Formula, Case, Functional, Remark, Result
aqueous reaction of HF with Zr(OH)3-NH2 (a model cluster for the oxidised surface of zirconium nitride) that breaks the Zr–N bond, "with 3 extra explicit water molecules and 1 M etchant, route where the new group first attaches to the metal", ωB97M-V/C-PCM//B3LYP-D4, this method missed its lab check; includes the metal's uptake of water; the metal may hold too few waters, "Gibbs free energy of the reactant complex relative to the separated reactants at 25 °C -140.3 kJ mol⁻¹; G_rel of the 1st TS (forming Zr–F bond, 25 °C, zero at separated reactants) -98.7 kJ mol⁻¹; ΔG(INT) relative to isolated reactants (bond unbroken, new metal-bound group other than H₂O, T = 25 °C) -182.8 kJ mol⁻¹; Gibbs free energy change ΔG on going from the separated reactants to the second TS (Zr–N scission) at 25 °C -121.8 kJ mol⁻¹; G_rel of the product complex (25 °C, reference: infinitely separated reactants) -169.4 kJ mol⁻¹"
"bond-cleaving attack of HF, accompanied by HCl, on the Si–N bond of the Si3N4 cluster model Si(NH2)3-NHSiH3 in water", "microsolvated by 3 additional H2O, c(preassociated etchant) = 1 mol/L, associative path", r²SCAN-D4/SMD//B3LYP-D4, this method missed its lab check, "Gibbs free energy of the reactant complex relative to the separated reactants at 25 °C -40.2 kJ mol⁻¹; G_rel of the 1st TS (forming Si–F bond, 25 °C, zero at separated reactants) -23.4 kJ mol⁻¹; relative free energy ΔG of the adduct IM1 at 25 °C (separated reactants taken as zero) -115.8 kJ mol⁻¹; G(TS2) − ΣG(isolated reactants) for the Si–O bond-forming step at 25 °C -60.6 kJ mol⁻¹; second-intermediate free energy referenced to the free reactants (adduct, 25 °C) -72.6 kJ mol⁻¹; Gibbs free energy of TS3 (2 H transfers) relative to the separated reactants at 25 °C -78.5 kJ mol⁻¹"
Ge-O bond breaking by H2O in the water-solvated Ge(OH)3-OGe(OH)3 cluster model of GeO2, "neat H₂O, associative path, 3 added explicit H₂O", r²SCAN-D4/SMD//B3LYP-D4, this method missed its lab check, "Gibbs free energy of the reactant complex relative to the separated reactants at 25 °C -7.4 kJ mol⁻¹; relative free energy ΔG of the adduct IM1 at 25 °C (separated reactants taken as zero) 20.5 kJ mol⁻¹; second-intermediate free energy referenced to the free reactants (adduct, 25 °C) 31.0 kJ mol⁻¹; G_rel of the 3rd intermediate (adduct, T = 25 °C, zero at isolated reactants) 20.7 kJ mol⁻¹; Gibbs free energy of the fourth transition state (Ge-O bond cleavage) relative to the separated reactants at 25 °C 25.5 kJ mol⁻¹; G_rel of the product complex (25 °C, reference: infinitely separated reactants) 1.8 kJ mol⁻¹"
the aqueous cleavage of the Si-N bond of SiF3-NHSi(OH)3 (a cluster model of silicon nitride) by OH⁻, "3 further explicit waters, etchant at 1 mol/L, associative path", PBE0-D3(BJ)/SMD//B3LYP-D4, this method missed its lab check, "Gibbs free energy of the reactant complex relative to the separated reactants at 25 °C -24.8 kJ mol⁻¹; Gibbs free energy of the first transition state (Si-O bond formation and H transfer) relative to the separated reactants at 25 °C -5.2 kJ mol⁻¹; relative free energy ΔG of the adduct IM1 at 25 °C (separated reactants taken as zero) -76.1 kJ mol⁻¹; G(TS2) − ΣG(isolated reactants) for the Si–O bond-forming step at 25 °C -16.8 kJ mol⁻¹; second-intermediate free energy referenced to the free reactants (adduct, 25 °C) -18.3 kJ mol⁻¹; Gibbs free energy of TS3 (2 H transfers) relative to the separated reactants at 25 °C -14.9 kJ mol⁻¹"
"SiH2(SiH2)5 + OH⁻ reaction in water (Si-Si cleavage at SiH2-SiH2, ring cluster model of a-Si)", "3 extra explicit H2O, [etchant] = 1 M, associative pathway", r²SCAN-D4/SMD//B3LYP-D4, this method missed its lab check, "Gibbs free energy of the reactant complex relative to the separated reactants at 25 °C 29.0 kJ mol⁻¹; G_rel of the 1st TS (forming Si–O bond, 25 °C, zero at separated reactants) 50.9 kJ mol⁻¹; relative free energy ΔG of the adduct IM1 at 25 °C (separated reactants taken as zero) 31.8 kJ mol⁻¹; ΔG(separated reactants → TS2) for Si–Si bond cleavage at 25 °C 53.0 kJ mol⁻¹; Gibbs free energy of the second intermediate (bond cleaved, new group on the central atom) relative to the separated reactants at 25 °C 28.6 kJ mol⁻¹; ΔG(TS3, H transfer) vs. separated reactants at 25 °C 24.6 kJ mol⁻¹"
Si-Si bond cleavage by aqueous HF2⁻ in the Si(OSiH3)3-SiH3 cluster model of silicon beneath its native oxide, "3 extra explicit H2O, [etchant] = 1 M, associative pathway", LC-ωPBE-D3(BJ)/SMD//B3LYP-D4, this method missed its lab check, "Gibbs free energy of the reactant complex relative to the separated reactants at 25 °C 37.6 kJ mol⁻¹; G_rel of the 1st TS (forming Si–F bond, 25 °C, zero at separated reactants) 55.4 kJ mol⁻¹; relative free energy ΔG of the adduct IM1 at 25 °C (separated reactants taken as zero) 43.7 kJ mol⁻¹; ΔG(separated reactants → TS2) for Si–Si bond cleavage at 25 °C 96.5 kJ mol⁻¹; Gibbs free energy of the second intermediate (bond cleaved, new group on the central atom) relative to the separated reactants at 25 °C 72.9 kJ mol⁻¹; Gibbs free energy of TS3 (2 H transfers) relative to the separated reactants at 25 °C 73.6 kJ mol⁻¹"
oxidation of SiH2(OH)–GeH3 (SiGe model cluster) at the Si–Ge bond by CH3COOOH(aq), "stepwise oxidation mechanism, 3 additional explicit waters, etchant concentration 1 mol/L", r²SCAN-D4/SMD//B3LYP-D4, this method missed its lab check, "Gibbs free energy of the reactant complex relative to the separated reactants at 25 °C 13.7 kJ mol⁻¹; Gibbs energy change at 25 °C on going from the separated reactants to transition state 1 (Si-O formation accompanied by 2 H transfers) 57.3 kJ mol⁻¹; relative free energy ΔG of the adduct IM1 at 25 °C (separated reactants taken as zero) 55.0 kJ mol⁻¹; second-intermediate free energy referenced to the free reactants (adduct, 25 °C) 30.5 kJ mol⁻¹; Gibbs energy of the third transition state relative to the separated reactants (Si-O forms, Ge-O forms, Si-Ge breaks and O-O breaks, 25 °C) 39.3 kJ/mol; G_rel of the product complex (25 °C, reference: infinitely separated reactants) -436.2 kJ mol⁻¹"
wet-chemical oxidation of the Ge-H bond in GeH2(GeH3)-H (cluster model for Ge) with an aqueous H2O2 solution, "3 additional explicit water molecules, 1 M etchant, single-step oxidation", LC-ωPBE-D3(BJ)/SMD//B3LYP-D4, this method missed its lab check, "Gibbs free energy of the reactant complex relative to the separated reactants at 25 °C 27.9 kJ mol⁻¹; G(TS) − G(separated reactants) at 25 °C for the step that forms Ge–O and H–O, breaks Ge–H and O–O and transfers 4 H 191.4 kJ mol⁻¹; G_rel of the product complex (25 °C, reference: infinitely separated reactants) -337.2 kJ mol⁻¹"
OH⁻-mediated Si–N bond breaking in the Si(NH2)2(OH)-NHSiH3 cluster model of silicon nitride in water, "3 extra explicit H2O, [etchant] = 1 M, associative pathway", DLPNO-CCSD(T)/CBS//B3LYP-D4 plus ωB97M-V/SMD solvation, this method missed its lab check, "Gibbs free energy of the reactant complex relative to the separated reactants at 25 °C -4.9 kJ mol⁻¹; G_rel of the 1st TS (forming Si–O bond, 25 °C, zero at separated reactants) 55.4 kJ mol⁻¹; relative free energy ΔG of the adduct IM1 at 25 °C (separated reactants taken as zero) 22.8 kJ mol⁻¹; ΔG of TS2 vs. separated reactants (H transfer, 25 °C) 59.1 kJ mol⁻¹; second-intermediate free energy referenced to the free reactants (adduct, 25 °C) 56.0 kJ mol⁻¹; G_rel of the product complex (25 °C, reference: infinitely separated reactants) -21.3 kJ mol⁻¹"
"cleavage of the Sn–O bond of Sn(OH)3–OSi(OH)3, a molecular model of tin silicate, by HF together with H3O⁺ in water", "1 M pre-complexed etchant, +3 explicit H2O, new metal-ligand bond forms first", PBE0-D3(BJ)/SMD//B3LYP-D4, "this method missed its lab check; includes the metal's uptake of water; the metal may hold too few waters; forms with a further bridge, which can be much lower, were left out", "Gibbs free energy of the reactant complex relative to the separated reactants at 25 °C -48.1 kJ mol⁻¹; G_rel of the 1st TS (forming Sn–F bond, 25 °C, zero at separated reactants) -2.9 kJ mol⁻¹; ΔG(INT1) at 25 °C relative to separated reactants (scissile bond intact, incoming non-water ligand coordinated to the metal) -80.1 kJ mol⁻¹; Gibbs free energy change at 25 °C from the separated reactants to the second intermediate, with the bond intact and a new non-water ligand on the metal center -51.3 kJ mol⁻¹; free energy at 25 °C of the third activated complex (cleavage of the Sn-O bond) with the separated reactants taken as zero -19.3 kJ mol⁻¹; G_rel of the product complex (25 °C, reference: infinitely separated reactants) -54.8 kJ mol⁻¹"
Si-Si bond cleavage in SiH2(OH)-Si(OH)3 (a cluster model of silicon) by OH⁻ in aqueous solution, "3 extra explicit H2O, [etchant] = 1 M, associative pathway", ωB97M-V/SMD//B3LYP-D4, this method missed its lab check, "Gibbs free energy of the reactant complex relative to the separated reactants at 25 °C -17.5 kJ mol⁻¹; Gibbs energy change at 25 °C on going from the separated reactants to transition state 1 (Si-O formation accompanied by 2 H transfers) 15.5 kJ mol⁻¹; relative free energy ΔG of the adduct IM1 at 25 °C (separated reactants taken as zero) 4.5 kJ mol⁻¹; ΔG(separated reactants → TS2) for Si–Si bond cleavage at 25 °C 28.6 kJ mol⁻¹; Gibbs free energy of the second intermediate (bond cleaved, new group on the central atom) relative to the separated reactants at 25 °C -0.4 kJ mol⁻¹; ΔG(TS3, H transfer) vs. separated reactants at 25 °C 3.4 kJ mol⁻¹"
the aqueous cleavage of the Ga-As bond of Ga(OH)2(H2O)-AsH2 (a cluster model of GaAs) by H3PO4, "1 further explicit water, etchant at 1 mol/L, a path on which the metal first binds the new group", r²SCAN-D4/SMD//B3LYP-D4, this method missed its lab check; a structure keeps a stray imaginary mode; includes the metal's uptake of water; the metal may hold too few waters, Gibbs free energy of the reactant complex relative to the separated reactants at 25 °C -34.8 kJ mol⁻¹